Calculated properties

LiNa₂Sn (space group Fm3̄m, No. 225) | r2SCAN | calculated electronic band gap: 0.00 eV
AlCl₂F (space group Cmc2₁, No. 36) | optB86b-vdW | cell volume per atom: 26.6 Å³/atom